Calculated properties

r2SCAN gives AuZn2Ge (P4/mmm, no. 123) a reflectance at 589 nm of 75.93 %, a refractive index at 589 nm of 2.610, an extinction coefficient at 589 nm of 5.508, a refractive index at 193 nm of 0.838 and an extinction coefficient at 193 nm of 1.902.

HSE06+D3 predicts that C2H4N2O2 (P2_1/c, no. 14) has an electron effective mass of 1.26 m_e.

PBEsol predicts that Zr4Si5Ge3 (Cm, no. 8) has a density of states within about 0.4 eV of the Fermi level of 0.297 states/eV per atom.

revTPSS predicts that NaAlSiO4 (C2, no. 5) (remark: doubtful: it includes the strain energy of another functional's geometry) has an energy relative to the I-4 order with 100% unlike pairs of 38.95 meV/atom.

HSE06+D3 predicts that ScHSSe (Cmc21) has an electron effective mass of 1.00 m_e.

SOGGA11 gives C4H4O2 (P21) (at 1.5 GPa) an electron effective mass of 2.33 m_e.

vdW-DF3-opt1 gives PS2 (C2, no. 5) a computed smallest direct gap of 2.129 eV.

rVV10 predicts that MnCo3 (P-6m2, no. 187) (remark: doubtful; without LO-TO splitting) has a highest zone-center phonon of 284 cm-1.